Computed values

## β-SnS [Cmcm], +2% biaxial strain in the (001) plane
r2SCAN meta-GGA results
E_strained − E_unstrained: 3.189 meV atom⁻¹
average in-plane stress (σ_xx + σ_yy)/2 (tensile > 0): 1.035 GPa